Q: What does r2SCAN give for a (100)-oriented Pt2SiY surface in Pnma, #62 (Y termination above Si)?
A: The scalar surface stress ½ Tr f (positive if tensile) is 1.9 N/m.

Task: estimate the r2SCAN result for a (001)-oriented rubidium hypophosphite surface in Pnma, #62 (2 H termination above Rb).
Answer: scalar surface stress ½ Tr f (positive if tensile) 0.1 N/m

Task: estimate the r2SCAN result for a (101)-oriented MgSiSr surface in Pnma, #62 (SrSi termination above Sr).
Answer: scalar surface stress ½ Tr f (positive if tensile) 0.4 N/m

Task: estimate the r2SCAN result for a (110)-oriented CuHfRhSn surface in F-43m, #216 (CuHfRhSn termination above CuHfRhSn).
Answer: scalar surface stress ½ Tr f (positive if tensile) 2.9 N/m

Task: estimate the r2SCAN result for a (0001)-oriented NiAs-type manganese arsenide surface (a half layer of As termination above Mn).
Answer: scalar surface stress ½ Tr f (positive if tensile) 0.7 N/m

Task: estimate the r2SCAN result for a (100)-oriented GeIn2S4 surface in C2/m, #12 (a half layer of Ge termination above S).
Answer: scalar surface stress ½ Tr f (positive if tensile) 0.2 N/m

Task: estimate the r2SCAN result for a (001)-oriented Pd2Si2Tm surface in I4/mmm, #139 (a half layer of Tm termination above Si).
Answer: scalar surface stress ½ Tr f (positive if tensile) 0.8 N/m

Task: estimate the r2SCAN result for the (0001) surface of Mg2Pd3Cu in P-3m1 (ending in half a plane of Pd over Mg).
Answer: scalar surface stress ½ Tr f (positive if tensile) 1.4 N/m

Task: estimate the r2SCAN result for a (001)-oriented Mn2Si2U surface in I4/mmm, #139 (a half layer of U termination above Si).
Answer: scalar surface stress ½ Tr f (positive if tensile) 0.1 N/m

Q: What does r2SCAN+rVV10 give for a (001)-oriented Sc2Se2Te surface in Immm, #71 (a half layer of Te termination above Sc)?
A: The scalar surface stress ½ Tr f (positive if tensile) is -0.3 N/m.

Q: What does r2SCAN give for a (11-1)-oriented alpha-silver orthovanadate surface (a half layer of Ag termination above O)?
A: The scalar surface stress ½ Tr f (positive if tensile) is 1.0 N/m.

Q: What does r2SCAN+rVV10 give for a (101)-oriented chalcopyrite zinc tin arsenide surface (a half layer of As termination above Zn)?
A: The scalar surface stress ½ Tr f (positive if tensile) is 1.2 N/m.

Q: What does r2SCAN give for a (31-1)-oriented F6Ga2Mg surface in C2/c, #15 (F termination above 2 F)?
A: The scalar surface stress ½ Tr f (positive if tensile) is 0.2 N/m.

Q: What does r2SCAN give for a (010)-oriented MgPd5 surface in Cmmm, #65 (2 Pd termination above MgPd)?
A: The scalar surface stress ½ Tr f (positive if tensile) is 1.9 N/m.

Q: What does r2SCAN give for a (010)-oriented AgIrO6Sr2 surface in P-1, #2 (O termination above O and O)?
A: The scalar surface stress ½ Tr f (positive if tensile) is 0.0 N/m.

Q: What does r2SCAN+rVV10 give for the (10-11) surface of CaAl2Si2-type BaCd2As2 in P-3m1 (ending in Cd over As)?
A: The scalar surface stress ½ Tr f (positive if tensile) is 0.2 N/m.

Task: estimate the r2SCAN result for the (0001) surface of BaHgSn in P63/mmc (ending in half a plane of Ba over HgSn).
Answer: scalar surface stress ½ Tr f (positive if tensile) -0.2 N/m

Task: estimate the r2SCAN result for the (101) surface of CoPd2Se2 in Ibam (ending in Pd over Se).
Answer: scalar surface stress ½ Tr f (positive if tensile) 0.9 N/m

Q: What does r2SCAN give for a (001)-oriented AuGa2Ti surface in P4/mmm, #123 (a half layer of Ga termination above TiAu)?
A: The scalar surface stress ½ Tr f (positive if tensile) is 1.0 N/m.

Q: What does r2SCAN give for the (001) surface of YAu2Si2 in I4/mmm (ending in half a plane of Au over Si)?
A: The scalar surface stress ½ Tr f (positive if tensile) is 0.7 N/m.

Q: What does r2SCAN give for a (103)-oriented IrSi2Y surface in Immm, #71 (YSi2 termination above 2 Si)?
A: The scalar surface stress ½ Tr f (positive if tensile) is 1.3 N/m.

Task: estimate the r2SCAN+rVV10 result for a (111)-oriented BaCa2SrTe4 surface in P2/m, #10 (BaCa2SrTe4 termination above BaCa2SrTe4).
Answer: scalar surface stress ½ Tr f (positive if tensile) 0.7 N/m

Task: estimate the r2SCAN result for a (10-10)-oriented FeGa3Ge2Y3 surface in P-62m, #189 (Y termination above Ge).
Answer: scalar surface stress ½ Tr f (positive if tensile) 0.7 N/m

Q: What does r2SCAN give for the (100) surface of epsilon-Bi2O3 in Pccn (ending in Bi over O)?
A: The scalar surface stress ½ Tr f (positive if tensile) is 0.1 N/m.

Q: What does r2SCAN give for a (0001)-oriented Cu2Eu3P4Zn2 surface in P-3m1, #164 (Zn termination above P)?
A: The scalar surface stress ½ Tr f (positive if tensile) is 0.9 N/m.

Q: What does r2SCAN give for a (101)-oriented Al4Mo2Yb surface in I4/mmm, #139 (a half layer of Yb termination above Mo)?
A: The scalar surface stress ½ Tr f (positive if tensile) is 1.5 N/m.

Task: estimate the r2SCAN+U result for a (111)-oriented Sr2PbO4-type manganese orthogermanate surface (2 O termination above MnO).
Answer: scalar surface stress ½ Tr f (positive if tensile) 1.6 N/m

Task: estimate the r2SCAN result for the (110) surface of Cu2MnSn in Fm-3m (ending in Cu2MnSn over Cu2MnSn).
Answer: scalar surface stress ½ Tr f (positive if tensile) 2.9 N/m

Task: estimate the r2SCAN result for a (101)-oriented CCeCr2Si2 surface in P4/mmm, #123 (a half layer of CrC termination above Si).
Answer: scalar surface stress ½ Tr f (positive if tensile) 0.0 N/m

Task: estimate the r2SCAN result for a (010)-oriented Co2Ge3Y3 surface in Cmcm, #63 (2 Y termination above 2 Ge).
Answer: scalar surface stress ½ Tr f (positive if tensile) 1.2 N/m

Q: What does r2SCAN give for the (0001) surface of Sc9Mg3O2 in P-3m1 (ending in Sc3Mg over O)?
A: The scalar surface stress ½ Tr f (positive if tensile) is 0.7 N/m.

Task: estimate the r2SCAN result for a (10-11)-oriented CSi6V10 surface in P-31m, #162 (V termination above VSi).
Answer: scalar surface stress ½ Tr f (positive if tensile) 0.4 N/m